Within LAK on r²SCAN geometries, an O atom (bonded to 2 In, 1 Ga and 1 Zn; 2.55 Å from the defect) at an O vacancy (charge +2; the missing O was bonded to 1 In, 2 Ga and 1 Zn; nearest metals Ga at 2.1 Å, In at 2.2 Å, Ga at 2.3 Å, Zn at 2.4 Å and Ga at 3.6 Å) in a-InGaZnO4 cooled at a rate of 270 × 10¹² K/s (remark: such values missed their lab check; a learned potential made the glass) is found to have a ¹⁷O QCC (C_Q) of 1.51 MHz.